wurtzite AlN in P63mc, C on Al's site, net spin 1 μB at charge -2 and 0 μB at charge -3, in a metastable form at charge -2 / DD-r2SCAN (remark: one charge is never the lowest (negative U); such values missed their lab check) / Franck–Condon shift d_FC in charge state -2, from the geometry of charge state -3 1.04 eV / S (q = -2, from the q = -3 geometry) 17 / ħω_eff, charge state q = -2, along the -2/-3 configuration coordinate 57 meV / Franck–Condon shift d_FC in charge state -3, from the geometry of charge state -2 1.11 eV / S (q = -3, from the q = -2 geometry) 16 / ħω_eff, charge state q = -3, along the -2/-3 configuration coordinate 64 meV
alpha-Al2O3 in R-3c, interstitial N atom (N(i)), total magnetization (μB): 1 for q = 0, 0 for q = -1, metastable minimum for q = -1 / DD-r2SCAN (remark: such values missed their lab check) / Franck–Condon shift d_FC in charge state 0, from the geometry of charge state -1 1.72 eV / S (q = 0, from the q = -1 geometry) 24 / ħω_eff, charge state q = 0, along the 0/-1 configuration coordinate 66 meV / Franck–Condon shift d_FC in charge state -1, from the geometry of charge state 0 1.75 eV / S (q = -1, from the q = 0 geometry) 24 / ħω_eff, charge state q = -1, along the 0/-1 configuration coordinate 66 meV